Calculated properties

OsAl (Pm-3m, No. 221), He(i) migration; PBEsol + harmonic transition-state theory on rescaled r²SCAN geometries and vibrations (remark: not checked against measurements; most of the impurity would be trapped at vacancies, so a measured diffusivity would be lower); log10 of the diffusivity in m²/s (100 °C): -13.7; log10 of the diffusivity in m²/s (400 °C): -10.4; log10 of the diffusivity in m²/s (800 °C): -8.9; activation energy of diffusion (Arrhenius slope at 400 °C): 0.55 eV; log10 of the diffusion prefactor D0 in m²/s (400 °C): -6.3
ferroelectric orthorhombic HfO2, complex of Sr at the Hf position and N at the O position, charge 0, spin 1/2, on the O site with 3 Hf at a mean 2.10 Å, about C1 symmetry, nucleus: Hf with 7 O at 1.99 to 2.66 Å and 1 N at 2.17 Å, 2.17 Å from the atom with the most spin; DD-PBE0 on HSE06 geometries (remark: the electron may be partly the host's own; the isotropic part lacks core polarization); isotropic ¹⁷⁷Hf hyperfine coupling a: -15.3 MHz; axial ¹⁷⁷Hf hyperfine coupling b (A∥ = a + 2b): 0.94 MHz
hydroxylated wurtzite ZnO(0001), with 5.6 bridging OH per nm², C atom (in C4H10Al; bonded to 2 H, C and Al; C-C 1.54 Å, C-Al 2.07 Å) of reacted AlEt3 (split into C4H10Al (on O) and C2H5 (on Zn)), coverage 0.92 per nm²; r²SCAN+rVV10 (remark: the slab has an unscreened polarization field; other products may be lower); bond length C-H: 1.10 Å; height above the adsorbate-free surface's top heavy atom: 1.1 Å
thermal ALD of ZrAl3 on Al-terminated D023-ZrAl3(110) from Zr(N(CH3)2)4, then AlH3(N(CH3)3), doses: 10 Pa for 2 s then 100 Pa for 10 s, with 5 s purges; a mean-field microkinetic model on r²SCAN+rVV10//rev-vdW-DF2 (worse than guessing on published processes) (remark: this model missed its lab check; growth from the precursor alone may be false; the model has no sink for the precursor's carbon, so any that stays limits growth; some by-products' volatility is assumed; saturation is unsure, as dense layers rebuild the surface; the cycles deposit an excess of the co-reactant's metal, with solid AlN favoured; the co-reactant alone keeps depositing its own metal); net Al growth per cycle (100 °C): 450 atoms/nm²; net Zr growth per cycle (100 °C): 0.00 atoms/nm²
W in place of Ti at the coincidence-lattice heterointerface of C54 TiSi2(001) and Si-terminated 3C-SiC(111), most stable site, solute coverage 1 atom/0.59 nm², coincidence of 3:7 surface cells, twist angle 10.7°, in-plane strain in SiC of 1.6% and 1%, axes ordered a < b < c; r2SCAN (remark: an idealized interface, with no sites tried inside the SiC); shortest W-Si distance from the solute: 2.49 Å; shortest W-Ti distance from the solute: 2.91 Å; Bader charge of the W solute: 0.02 e; Voronoi volume of the W solute: 14.0 Å³
bare AlN(10-10) surface with no adsorbates, band of the C-H stretch of CH3 bonded to N (the 4th highest in wavenumber of 6 such; 2 modes per cell) at the reacting site after the step Hf(NMe2)4 → Hf(NMe2)3* + NMe2*, 0.9 nm² supercell; rev-vdW-DF2 (remark: the product may have lower forms); mean length of the stretching bonds: 1.106 Å
reaction Ti(N(CH3)2)2Cl2* + Si* → Ti(N(CH3)2)2Cl* + SiCl* on Si-terminated C54-TiSi2(111) precovered with 8.8 Si per nm², 1.82 nm² surface supercell; rev-vdW-DF2 (remark: this method missed its lab check on clean surfaces' barriers; the search may have missed a lower arrangement of the layer; the barrier may be too low, as DFT didn't follow the whole path; it binds differently on the clean surface; the clean surface's cell may differ in width); energy of the transition state less that on the clean surface, both relative to the gas: 0.12 eV
the aqueous cleavage of the Hf-O bond of Hf(OH)F2-OHf(OH)3 (a cluster model of HfO2) by H3PO4, 3 further explicit waters, etchant at 1 mol/L, a path on which the metal first binds the new group; PBE0-D3(BJ)/SMD//B3LYP-D4 (remark: this method missed its lab check; includes the metal's uptake of water; the metal may hold too few waters; forms with a further bridge, which can be much lower, were left out); Gibbs energy of the reactant complex relative to the separated reactants (25 °C): -100.6 kJ/mol; Gibbs energy of the first transition state relative to the separated reactants (Hf-O forms, 25 °C): -82.8 kJ/mol; Gibbs energy of the first intermediate relative to the separated reactants (with the bond whole and a new group other than water on the metal, 25 °C): -136.0 kJ/mol; Gibbs energy of the second intermediate relative to the separated reactants (with the bond whole and a new group other than water on the metal, 25 °C): -96.3 kJ/mol; Gibbs energy of the product complex relative to the separated reactants (25 °C): -116.6 kJ/mol
GaAs, Pt(i) migration, path: the lowest for long-range travel, charge 0; r2SCAN (remark: this method missed its lab check); migration volume (positive if pressure raises the barrier): -1.6 Å³; slope of the migration barrier with tensile biaxial strain in the (001) plane (minimum over orientations): 5 meV/%; slope of the migration barrier with tensile biaxial strain in the (001) plane (maximum over orientations): 15 meV/%; slope of the migration barrier with tensile strain under uniaxial stress along [110] (minimum over orientations): -13 meV/%; slope of the migration barrier with tensile strain under uniaxial stress along [110] (maximum over orientations): 28 meV/%
Mg-Ti co-doped wurtzite AlN with 16.7% Mg and 16.7% Ti on the cation sites, Al32Mg8Ti8N48 SQS (one configuration), (0001) film strained biaxially by -3%, homogeneous +P to -P or reverse switching through the layered hexagonal structure; r²SCAN+rVV10 (remark: not checked against measurements); switching barrier: 499.5 meV per formula unit; energy of the reversed state relative to the start, with the dopants left in place: -0.9 meV per formula unit; spontaneous polarization (half the charge switched along c): 140.3 μC/cm²
amorphous mixed oxide of indium, gallium and zinc in the atomic proportions 1:2:1, O atom (bonded to 2 Ga and 1 Zn at 1.87 to 1.93 Å), undefected host, quenched structure no. 7; r2SCAN (remark: such values missed their lab check; a learned potential made the glass); quadrupole coupling C_Q of ¹⁷O: 4.82 MHz; field-gradient asymmetry η: 0.59
amorphous In-Ga-Zn oxide (In:Ga:Zn = 5:1:6), In atom (with a share of the trapped electrons; neighbours O at 2.11, 2.12 and 2.20 Å; nearest metal Zn at 3.06 Å; 1.71 Å from the defect) at an O vacancy with one H 2.7 Å away (charge -1; as H on metal; the missing O was bonded to 2 In and 2 Zn; the metals nearest to the vacant site are In at 1.7 Å, Zn at 1.9 Å, In at 2.0 Å, Zn at 2.7 Å and Ga at 3.6 Å); HSE06 ΔSCF on r²SCAN geometries (remark: not checked against measurements; a learned potential made the glass; it may ionize in a larger cell; metals trap two of the electrons, and in HSE06 such forms are almost never as stable as charge +1; without the cell's charged background, about 0.2 eV higher per unit of positive charge); core-level In 3d binding-energy shift (relative to its element's mean in the defect-free film): -0.79 eV
beta-Si3N4, Ir at the Si position, charge -1, spin 1, about Cs symmetry, nucleus: N with 2 Si at 1.66 to 1.67 Å and 1 Ir at 1.94 Å, 1.94 Å from the atom with the most spin; PBEsol on HSE06 geometries (remark: the ground state is unsure); isotropic ¹⁴N hyperfine coupling a: 6.54 MHz; axial ¹⁴N hyperfine coupling b (A∥ = a + 2b): -2.62 MHz; quadrupole coupling eQVzz/h of ¹⁴N: -1.36 MHz; net spin on the atom (in its Voronoi cell): 0.230 electrons
zinc-blende ZnS (F-43m), W on Zn's site, in the growth that favours it most, with chemical potentials relative to the elements of 0 eV for W and -0.61 eV for Zn; r²SCAN with HSE06 band edges (remark: an unsure finite-size correction; not checked against measurements); formation energy with Fermi level at valence band top (charge +3): 0.14 eV
InGaZnO4:Ge (R3m, 11.1% substitution on the Zn site, [Ge] = 1.4×10²¹ cm⁻³), crystal with separate Ga and Zn layers, neutral dopants in a periodic supercell, undoped r2SCAN lattice parameters, Cs site symmetry, without SOC; r2SCAN (remark: the same calculation in HSE06 missed its lab check); calculated change in the band gap on doping (between the host-like band edges): -0.026 eV
ordered Hf0.5Zr0.5O2 (Pc, No. 7), complex of W at the Hf position and C at the O position, polar orthorhombic phase, Hf and Zr in alternate (001) planes, charge -1, spin 1/2, on the O site with 1 Hf and 2 Zr at a mean 2.11 Å, about C1 symmetry, nucleus: Zr with 6 O at 2.10 to 2.28 Å and 1 C at 2.15 Å, 3.53 Å from the atom with the most spin; r²SCAN on HSE06 geometries (remark: not checked against measurements); quadrupole coupling eQVzz/h of ⁹¹Zr: -22.9 MHz
aqueous cleavage of the Si-O bond of Si(OSi(OH)3)2(OH)-OSi(OH)3 (a cluster model of SiO2) by H3PO4, 1 M etchant, 3 more waters treated explicitly, associative channel; ωB97M-V/SMD//B3LYP-D4 (remark: this method missed its lab check); electronic energy of the product complex relative to the separated reactants: -58.0 kJ/mol
amorphous In-Ga oxide (In:Ga = 1:2), O atom (neighbours Ga at 1.86 Å (which has 4 O), Ga at 1.98 Å (4 O), In at 2.14 Å (6 O); 3.08 Å from the defect) at an O vacancy holding one H (charge 0; as H on metal; the missing O was bonded to 1 In and 2 Ga; nearest metals Ga at 1.7 Å, Ga at 1.9 Å, Ga at 3.0 Å, Ga at 3.2 Å and In at 3.3 Å); r2SCAN (remark: a learned potential made the glass; it may ionize in a larger cell; this form is never the stable one in HSE06); net s spin on the atom (in its PAW sphere): 0.010 electrons; net p spin on the atom (in its PAW sphere): 0.070 electrons
ZrN(100) + 14.3 O/nm² (adsorbed on the bare surface), surface unit cell of 0.84 nm²; r²SCAN+rVV10 (remark: a rebuilt layer, which a real surface needn't reach; the slab may be too thin); mean Bader charge before the modification (lifted surface Zr bonded to 4 O of the added atoms): 1.99 e; mean Bader charge after the modification (lifted surface Zr bonded to 4 O of the added atoms): 2.56 e; mean length of the intact back bonds to N before the modification (lifted surface Zr bonded to 4 O of the added atoms): 2.293 Å; mean length of the intact back bonds to N after the modification (lifted surface Zr bonded to 4 O of the added atoms): 2.262 Å
bare (010) β-Ga2O3, Al atom (in C4H10AlO; bonded to C and O, and to 3 O of the surface) of reacted AlMe2(OiPr) (split into C4H10AlO (on Ga and O) and CH3 (on Ga)), coverage 0.73 × 10¹⁴ cm⁻²; PBEsol ΔSCF on r²SCAN+rVV10 geometries (remark: not checked against measurements; the surface is metastable, as it has a lower form; other products may be lower); core-level Al 2p3/2 binding-energy shift (relative to Al bonded to O and 2 C in gaseous AlMe2(OiPr)): -0.45 eV
aqueous [Sr(C3H3O4)(H2O)6]⁺, dodecahedral, singlet, ligand bound by 2 carboxyl O, protonated at carboxyl O; ligand, in any protonation state: malonate; ωB97M-V/SMD//B3LYP-D4 with no outer waters; HOMO energy: -10.263 eV; LUMO energy (may be a diffuse state): 0.312 eV; continuum solvation energy: -400.2 kJ/mol; dipole moment (about the center of mass): 21.80 D
the (20-21)[1-210] symmetric tilt grain boundary in hcp Ru, pulled along its normal at 0 K with the lateral lattice held, 44-site bicrystal 2.7 Å across at its narrowest with boundaries 13 Å apart, 450 eV cutoff, strain counted from the clean bicrystal's length, tension positive; RPBE; normal stress (at 0% strain): -0.1 GPa; normal stress (at 3% strain): 13.4 GPa; normal stress (at 6% strain): 23.4 GPa; normal stress (at 9% strain): 30.3 GPa; normal stress (at 12% strain): 33.4 GPa; normal stress (at 12.75% strain): 32.1 GPa
luzonite Ga0.75Al0.25As, Hf at the Al position, chemically ordered alloy; r²SCAN with HSE06 band edges (remark: this method missed its lab check); highest stable charge: 1 e; lowest stable charge: 0.00 e
non-crystalline Ga-Zn oxide of metal composition Ga:Zn = 1:2, O atom (neighbours Ga at 1.85 Å (which has 4 O), Ga at 1.91 Å (3 O), Zn at 1.94 Å (4 O); 3.21 Å from the defect) at an O vacancy (charge 0; the missing O was bonded to 3 Ga; nearest metals Ga at 1.4 Å, Ga at 1.7 Å, Ga at 2.4 Å, Zn at 3.4 Å and Zn at 3.7 Å), broadening width 1 eV, energies corrected to reproduce the experimental peak in ZnO; r²SCAN with a full core hole (remark: such values missed their lab check; a learned potential made the glass; includes a lasting rearrangement of the glass); onset of the O K-edge absorption (where the cross-section reaches 0.25 Mb): 532.58 eV; centroid of the O K-edge absorption (over 528 to 548 eV): 538.59 eV; peak energy of the O K-edge absorption (1st of 2 peaks): 534.1 eV; peak energy of the O K-edge absorption (2nd of 2 peaks): 536.3 eV